Calculated properties

With scalar-relativistic r2SCAN, we obtain for the nickel–osmium neutral-atom pair in isolation (energetically most favorable electronic state identified) an energy of the next electron configuration found above the lowest (0.45 Å apart) of 0.63 eV, an energy of the next electron configuration found above the lowest (0.5 Å apart) of 0.06 eV, an energy of the next electron configuration found above the lowest (0.6 Å apart) of 0.92 eV, an energy of the next electron configuration found above the lowest (0.9 Å apart) of 0.92 eV, an energy of the next electron configuration found above the lowest (1 Å apart) of 0.70 eV and an energy of the next electron configuration found above the lowest (1.1 Å apart) of 0.51 eV.
With transition-state theory on r2SCAN+rVV10, we obtain for one H2 molecule in non-crystalline InGaZnO₄ (one amorphous cell, at its Ga3In1O4 ring bottleneck, nearest atom 1.88 Å from the center in the gas-free matrix, minimum penetrant–matrix distance H–O 1.95 Å) (remark: not checked against measurements; a learned potential made the glass; for the intact gas, which may also react with the glass; uncertain by an order of magnitude or more; a real film may be far more permeable) a log10 of the permeability in mol/(m s Pa) (that cell's, dilute gas, 25 °C) of -43.7, a log10 of the permeability in mol/(m s Pa) (that cell's, dilute gas, 200 °C) of -32.6 and a log10 of the permeability in mol/(m s Pa) (that cell's, dilute gas, 400 °C) of -27.0.
Calculations on InP (110) surface, bare before adsorption, with 8.2 × 10¹⁴ F atoms/cm² adsorbed (1.47 nm² supercell) with HSE06//r2SCAN+rVV10 (remark: a rebuilt layer, which a real surface needn't reach; r2SCAN+rVV10 missed its lab check on level shifts) yield a highest occupied level of the slab's upper half (relative to vacuum) of -6.83 eV and a lowest unoccupied level of the slab's upper half (relative to vacuum) of -4.89 eV.
Calculations on the hydrolysis of the Ge-H bond of Ge(GeH₃)₂(SiH₃)-H (SiGe cluster model) in water (direct pathway with no adduct intermediate, in pure water, 3 extra water molecules treated explicitly) with PBE0-D3(BJ)/SMD//B3LYP-D4 (remark: this method missed its lab check; ωB97M-V's barriers for Ge and SiGe are far above those from measured etch rates) yield a Gibbs energy barrier at 25 °C (largest rise from the reactants or any minimum reached first) of 187.0 kJ/mol and a log10 of the Eyring rate per bond in s⁻¹ (25 °C, in pure water) of -20.0.
With r2SCAN+rVV10, we obtain for the reaction In (adatom) + Ga (top layer) → In (top layer) + Ga (adatom) (an adatom's exchange into the top layer) on clean GaN(101̄0) surface (1.32 nm² supercell) a zero-point correction to the activation barrier of -0.03 eV and a zero-point correction to the reaction energy of -0.01 eV.
With r2SCAN+rVV10, we obtain for the band of the N-H stretch of NH2 bonded to Hf and Si (the higher in wavenumber of 2 such; one mode per cell) at the reacting site after the step N-H* + HfCl4 → N-HfCl3* + HCl on SiO₂(101) (α-cristobalite, 4.9 NH₂/nm²) (1.6 nm² surface cell) (remark: such values missed their lab check in r2SCAN+rVV10; one of several forms of this termination; the product may have lower forms) a harmonic wavenumber of 3520 cm-1, an anharmonic wavenumber (Morse estimate) of 3364 cm-1 and a harmonic wavenumber with D in place of H of 2584 cm-1.
With rev-vdW-DF2, we obtain for the reaction 7 AlH3(N(CH3)3)(g) + TiF4(g) → Al3Ti(s) + 4 AlH2F(g) + 7 N(CH3)3(g) + 13/2 H2(g) (remark: this method missed its lab check, putting depositions too far uphill) an electronic reaction energy of 2.47 eV, a reaction free energy with each gas at 1 bar (200 °C) of -4.04 eV, a reaction free energy with each gas at 1 bar (300 °C) of -5.27 eV and a reaction free energy with each gas at 1 bar (400 °C) of -6.50 eV.
Calculations on H₂ adsorbed on the Rh(111) surface precovered with 4.0 × 10^14 Cl atoms/cm² (supercell area of 1.01 nm²) with r2SCAN+rVV10//rev-vdW-DF2 (remark: the same calculation in rev-vdW-DF2 missed its lab check on clean surfaces; the slab's lower magnetic state isn't used) yield an adsorption energy (negative if bound) of -0.52 eV.